ScAlN2 (space group C2/m), -2% uniaxial strain along [001] by PBEsol → static εr 37.6
cubic Tl2SiF6 (space group Fm-3m, no. 225), under biaxial strain of -1% in the (111) plane by PBEsol (remark: doubtful) → static εr 13.9
ReO3-type AlF3, +1.5% [001] uniaxial strain by PBEsol → static εr 4.9 [expt.: unstrained AlF3 (R-3c): static permittivity = 6]
cubic Cs2PtI6 (space group Fm-3m, no. 225) by r2SCAN (remark: doubtful) → static εr 7.2
tetragonal ordered Ga0.5Al0.5As (space group P-4m2, no. 115), in the GaAlP2 lattice by LDA (remark: doubtful) → static εr 11.8
trigonal TiSiC2 (space group P3m1, no. 156), under biaxial strain of +2.4% in the (0001) plane by PBE → static εr 19.3
ThGeO4 (space group I41/amd), -3% uniaxial strain along [100] by r2SCAN → static εr 13.5
tetragonal PbTiO3 (space group P4mm, no. 99) by LDA → static εr 143.6 [expt.: static permittivity = 200 (tetragonal perovskite, 298 K)]
MgCdS2 (space group R-3m) by PBE → static εr 24.9
SnGeSi2O8 (space group P2/m) by PBE → static εr 13.3
TeO3 (space group R-3c) by PBE (remark: doubtful) → static εr 15.0
Al4Se3S (space group P3m1), +1% uniaxial strain along [11-20], other dimensions held by PBE+D3(BJ) → static εr 8.4
zinc-blende GaN (space group F-43m) by PBE → static εr 10.9 [expt.: static permittivity = 9.3 (zincblende)]
tetragonal BaTiO3, under biaxial strain of -1.5% in the (001) plane by PBEsol → static εr 97.8 [expt.: unstrained BaTiO3 (perovskite, P4mm): static permittivity = 1700 (ceramic)]
hexagonal ordered W0.5Mo0.5Se2 (space group P-6m2, no. 187) by PBEsol+D3(BJ) → static εr 15.0
otavite (CdCO3), under biaxial strain of +1.5% in the (0001) plane by PBEsol → static εr 10.2